Computed values

LAK on r²SCAN geometries predicts that an In atom (with a share of the trapped electrons; neighbours O at 2.12, 2.15 and 2.26 Å; nearest metal Zn at 2.80 Å; 1.91 Å from the defect) at an O vacancy (charge 0; the missing O was bonded to 2 In and 2 Zn; nearest metals Zn at 1.8 Å, In at 1.9 Å, Zn at 2.1 Å, In at 2.4 Å and Ga at 3.4 Å) in In-Ga-Zn oxide (amorphous, 4:2:3 metal atomic ratio) (remark: such values missed their lab check, which had only other elements; a learned potential made the glass) has an indium-115 quadrupolar coupling C_Q of 318 MHz and an electric field gradient asymmetry parameter of 0.33. HSE06 on r²SCAN geometries predicts that an In atom (bonded to 6 O; 2.24 Å from the defect) at an O vacancy (charge +2; the missing O was bonded to 1 In and 2 Ga; nearest metals In at 2.2 Å, Ga at 2.4 Å, Ga at 2.8 Å, In at 2.9 Å and In at 3.4 Å) in amorphous In-Ga oxide (In:Ga = 1:1) (remark: such values missed their lab check, which had only other elements; a learned potential made the glass; includes a lasting rearrangement of the glass) has an indium-115 quadrupolar coupling C_Q of 229 MHz. r2SCAN gives an In atom (neighbours O at 2.01, 2.13, 2.14, 2.18 and 2.53 Å; nearest metal Ga at 3.06 Å; 3.88 Å from the defect) at an O vacancy (charge +2; the missing O was bonded to 2 In and 2 Ga; nearest metals In at 2.0 Å, Ga at 2.3 Å, Ga at 2.4 Å, In at 2.5 Å and In at 3.5 Å) in amorphous oxide of In and Ga in the atomic ratio 1:2 (remark: such values missed their lab check, which had only other elements; a learned potential made the glass) an indium-115 quadrupolar coupling C_Q of -359 MHz and an electric field gradient asymmetry parameter of 0.32. LAK on r²SCAN geometries gives an In atom (bonded to 6 O at 2.12 to 2.53 Å) in amorphous oxide of In and Zn in the atomic ratio 2:1 (quenched structure 6, no defects) (remark: such values missed their lab check, which had only other elements; a learned potential made the glass) an indium-115 quadrupolar coupling C_Q of 200 MHz. LAK on r²SCAN geometries gives an In atom (bonded to 5 O at 2.07 to 2.28 Å) (the lower in coupling of 2 such) in amorphous oxide of In and Zn in the atomic ratio 5:1 (quenched structure 6, no defects) (remark: such values missed their lab check, which had only other elements; a learned potential made the glass) an indium-115 quadrupolar coupling C_Q of -226 MHz. LAK on r²SCAN geometries predicts that an In atom (bonded to 4 O; 3.29 Å from the defect) at an O vacancy holding one H (charge +1; as H on metal; the missing O was bonded to 1 In, 2 Ga and 1 Zn; nearest metals Ga at 1.9 Å, In at 2.4 Å, Zn at 2.5 Å, Ga at 2.6 Å and Ga at 3.5 Å) in In-Ga-Zn oxide (amorphous, 3:2:1 metal atomic ratio) (remark: such values missed their lab check, which had only other elements; a learned potential made the glass) has an indium-115 quadrupolar coupling C_Q of 283 MHz. LAK on r²SCAN geometries predicts that an In atom (bonded to 5 O at 2.12 to 2.25 Å) in amorphous oxide of In and Ga in the atomic ratio 2:1 (quenched structure 3, no defects) (remark: such values missed their lab check, which had only other elements; a learned potential made the glass; the sign means little, as η is near 1) has an indium-115 quadrupolar coupling C_Q of -160 MHz. HSE06 on r²SCAN geometries predicts that an In atom (bonded to 5 O and 1 H; to 6 O without the defect; 2.31 Å from the defect) at an O vacancy holding one H (charge +1; as H on metal; the missing O was bonded to 2 In and 2 Ga; nearest metals Ga at 1.9 Å, Ga at 2.4 Å, In at 2.4 Å, In at 2.8 Å and In at 3.4 Å) in In-Ga-Zn oxide (amorphous, 2:3:1 metal atomic ratio) (remark: such values missed their lab check, which had only other elements; a learned potential made the glass) has an indium-115 quadrupolar coupling C_Q of 162 MHz. LAK on r²SCAN geometries gives an In atom (bonded to 6 O at 2.07 to 2.43 Å) in amorphous oxide of In and Ga in the atomic ratio 3:1 (quenched structure 5, no defects) (remark: such values missed their lab check, which had only other elements; a learned potential made the glass) an indium-115 quadrupolar coupling C_Q of 340 MHz. r2SCAN predicts that an In atom (bonded to 5 O; to 6 O without the defect; 2.80 Å from the defect) at an O vacancy holding two H (charge +2; as one H on metal and a hydroxyl; the missing O was bonded to 3 In and 1 Zn; nearest metals Zn at 1.8 Å, In at 2.2 Å, In at 2.3 Å, In at 2.8 Å and In at 3.0 Å) in amorphous In-Zn oxide (In:Zn = 1:1) (remark: such values missed their lab check, which had only other elements; a learned potential made the glass) has an indium-115 quadrupolar coupling C_Q of 155 MHz and an electric field gradient asymmetry parameter of 0.24. r2SCAN gives an In atom (bonded to 5 O; 3.60 Å from the defect) at an O vacancy (charge 0; the missing O was bonded to 3 In; nearest metals In at 1.5 Å, In at 2.2 Å, In at 2.6 Å, In at 3.5 Å and Zn at 3.5 Å) in In-Ga-Zn oxide (amorphous, 5:1:6 metal atomic ratio) (remark: such values missed their lab check, which had only other elements; a learned potential made the glass; includes a lasting rearrangement of the glass) an indium-115 quadrupolar coupling C_Q of -348 MHz and an electric field gradient asymmetry parameter of 0.54. LAK on r²SCAN geometries gives an In atom (neighbours O at 2.08, 2.15, 2.16, 2.23 and 2.30 Å; H at 1.97 Å; nearest metal Ga at 3.06 Å; 1.97 Å from the defect) at an O vacancy holding one H (charge +1; as H on metal; the missing O was bonded to 3 In; nearest metals In at 2.0 Å, In at 2.1 Å, In at 2.3 Å, Zn at 2.8 Å and Ga at 3.3 Å) in In-Ga-Zn oxide (amorphous, 3:1:1 metal atomic ratio) (remark: such values missed their lab check, which had only other elements; a learned potential made the glass; includes a lasting rearrangement of the glass) an indium-115 quadrupolar coupling C_Q of 128 MHz and an electric field gradient asymmetry parameter of 0.40. LAK on r²SCAN geometries gives an In atom (bonded to 5 O; to 6 O without the defect; 2.86 Å from the defect) at an O vacancy (charge 0; the missing O was bonded to 3 In and 1 Ga; nearest metals Ga at 1.7 Å, In at 1.9 Å, In at 2.4 Å, In at 2.9 Å and In at 3.5 Å) in amorphous In-Ga-Zn oxide (In:Ga:Zn = 10:1:1) (remark: such values missed their lab check, which had only other elements; a learned potential made the glass) an indium-115 quadrupolar coupling C_Q of 277 MHz. HSE06 on r²SCAN geometries gives an In atom (bonded to 5 O; 2.48 Å from the defect) at an O vacancy holding one H (charge +1; as H on metal; the missing O was bonded to 4 In; nearest metals In at 2.1 Å, In at 2.1 Å, In at 2.4 Å, In at 2.5 Å and In at 3.5 Å) in In2O3 in the amorphous state (remark: such values missed their lab check, which had only other elements; a learned potential made the glass; the sign means little, as η is near 1) an indium-115 quadrupolar coupling C_Q of -175 MHz. LAK on r²SCAN geometries predicts that an In atom (bonded to 5 O; to 6 O without the defect; 2.48 Å from the defect) at an O vacancy holding one H (charge -1; as H on metal; the missing O was bonded to 2 In and 2 Zn; nearest metals Zn at 1.9 Å, In at 2.1 Å, Zn at 2.4 Å, In at 2.5 Å and Zn at 2.9 Å) in amorphous oxide of In and Zn in the atomic ratio 1:2 (remark: such values missed their lab check, which had only other elements; a learned potential made the glass; it may ionize in a larger cell; metals trap two of the electrons, and in HSE06 such forms are almost never as stable as charge +1; includes a lasting rearrangement of the glass) has an indium-115 quadrupolar coupling C_Q of 263 MHz. LAK on r²SCAN geometries gives an In atom (bonded to 5 O; 3.42 Å from the defect) at an O vacancy with one H 2.2 Å away (charge -1; as H on metal; the missing O was bonded to 1 Ga and 2 Zn; the metals nearest to the vacant site are Zn at 1.6 Å, Ga at 1.7 Å, Zn at 1.7 Å, Zn at 2.7 Å and Zn at 3.3 Å) in InGaZnO4 in the amorphous state (remark: such values missed their lab check, which had only other elements; a learned potential made the glass; it may ionize in a larger cell; metals trap two of the electrons, and in HSE06 such forms are almost never as stable as charge +1) an indium-115 quadrupolar coupling C_Q of -157 MHz. r2SCAN predicts that an In atom (bonded to 5 O; 3.41 Å from the defect) at an O vacancy (charge 0; the missing O was bonded to 1 In and 2 Zn; nearest metals Zn at 1.8 Å, In at 1.8 Å, Zn at 1.8 Å, In at 3.4 Å and In at 3.4 Å) in In-Ga-Zn oxide (amorphous, 1:3:2 metal atomic ratio) (remark: such values missed their lab check, which had only other elements; a learned potential made the glass) has an indium-115 quadrupolar coupling C_Q of 264 MHz and an electric field gradient asymmetry parameter of 0.34. r2SCAN gives an In atom (with a share of the trapped electrons; neighbours O at 2.08, 2.10 and 2.12 Å; nearest metal Zn at 2.56 Å; 5.11 Å from the defect) at interstitial H (charge -1; as a hydroxyl; nearest metals Zn at 2.6 Å, Zn at 2.7 Å, In at 2.7 Å, Ga at 3.0 Å and Zn at 3.2 Å) in amorphous In-Ga-Zn oxide (In:Ga:Zn = 2:1:2) (remark: such values missed their lab check, which had only other elements; a learned potential made the glass; it may ionize in a larger cell; metals trap two of the electrons, and in HSE06 such forms are almost never as stable as charge +1; includes a lasting rearrangement of the glass) an indium-115 quadrupolar coupling C_Q of -260 MHz and an electric field gradient asymmetry parameter of 0.17. HSE06 on r²SCAN geometries gives an In atom (bonded to 5 O; 3.61 Å from the defect) at an O vacancy holding one H (charge +1; as H on metal; the missing O was bonded to 2 Ga; nearest metals Ga at 1.8 Å, Ga at 2.4 Å, Zn at 2.7 Å, Ga at 2.9 Å and Zn at 3.0 Å) in In-Ga-Zn oxide (amorphous, 1:4:1 metal atomic ratio) (remark: such values missed their lab check, which had only other elements; a learned potential made the glass) an indium-115 quadrupolar coupling C_Q of 144 MHz. LAK on r²SCAN geometries predicts that an In atom (neighbours O at 2.09, 2.13, 2.14 and 2.19 Å; H at 1.95 Å; nearest metal In at 3.15 Å; 1.95 Å from the defect) at an O vacancy holding two H (charge +2; as one H on metal and a hydroxyl; the missing O was bonded to 3 In and 1 Zn; nearest metals In at 2.1 Å, In at 2.3 Å, Zn at 2.3 Å, In at 2.6 Å and Ga at 3.3 Å) in In-Ga-Zn oxide (amorphous, 4:1:1 metal atomic ratio) (remark: such values missed their lab check, which had only other elements; a learned potential made the glass) has an indium-115 quadrupolar coupling C_Q of 281 MHz and an electric field gradient asymmetry parameter of 0.42. LAK on r²SCAN geometries gives an In atom (with a share of the trapped electrons; neighbours O at 2.23, 2.31 and 2.32 Å; nearest metal Zn at 3.07 Å; 4.09 Å from the defect) at interstitial H (charge -1; as a hydroxyl; nearest metals Zn at 2.3 Å, In at 2.5 Å, Zn at 2.6 Å, In at 2.8 Å and In at 2.8 Å) in In-Ga-Zn oxide (amorphous, 2:1:3 metal atomic ratio) (remark: such values missed their lab check, which had only other elements; a learned potential made the glass; it may ionize in a larger cell; metals trap two of the electrons, and in HSE06 such forms are almost never as stable as charge +1) an indium-115 quadrupolar coupling C_Q of 145 MHz and an electric field gradient asymmetry parameter of 0.68.